{"compound": "YScGaN3", "space_group": "Imm2", "method": "PBEsol", "directional harmonic mean hole mass ⟨1/mh*⟩⁻¹ [m₀]": 0.591}
{"compound": "PbHfO3", "space_group": "Cm", "method": "LDA", "directional harmonic mean hole mass ⟨1/mh*⟩⁻¹ [m₀]": 0.861}
{"compound": "Zn4S3Te", "space_group": "Cm", "system": "-1% biaxial strain in the (001) plane", "method": "r2SCAN", "remark": "doubtful", "directional harmonic mean hole mass ⟨1/mh*⟩⁻¹ [m₀]": 0.374}
{"compound": "MgZnO2", "space_group": "Cm", "method": "LDA", "directional harmonic mean hole mass ⟨1/mh*⟩⁻¹ [m₀]": 0.835}